* Ag3Sb (Pmmn), (100) surface, 4.9 Å film: GGA-PBE average nearest-neighbor distance 2.961 Å, slab thickness between the outermost nuclei 2.490 Å, shortest interatomic contact 2.936 Å
* Bi2Te2Se (R-3m, No. 166), ultrathin sheet, 1 monolayer: PBE+D3(BJ) average nearest-neighbor distance 3.051 Å, thickness t measured between outermost atomic centres 7.274 Å, a-axis length 4.271 Å